DFT results

Calculations on the nearest metal to an H on metal at an O vacancy holding two H (charge +2) in a-InGaZnO4 at a low density of 4.75 g/cm³ with HSE06 ΔSCF on r²SCAN geometries (remark: not checked against measurements; a learned potential made the glass; without the cell's charged background, about 0.2 eV higher per unit of positive charge) yield a Ga 2p BE shift vs. the defect-free film's Ga mean (average of 6 Ga sites) of 0.60 eV, a lower end of the range of Ga 2p binding-energy shifts ΔEb at 6 Ga sites (zero at the Ga mean of the film without defects) of 0.10 eV and a highest Ga 2p core-level shift among 6 Ga sites, relative to the mean Ga 2p binding energy of the defect-free film of 1.27 eV.
Calculations on a C substitutional on O neighboring a vacancy on the O sublattice in β-Ga2O3 [C2/m, No. 12] (charge -2, on the O site with 3 Ga at 1.84 to 1.94 Å and the O site with 4 Ga at 1.87 to 2.07 Å, atom: Ga with 4 O at 1.92 to 2.28 Å and 1 C at 1.93 Å, 1.9 Å from the defect) with PBEsol ΔSCF on r²SCAN geometries (remark: such values missed their lab check, which had only other elements) yield a Ga 2p core-level shift relative to the same site in the perfect crystal of -1.26 eV and a Ga 2p core-level binding energy shift relative to the average over Ga sites in the perfect crystal of -1.33 eV.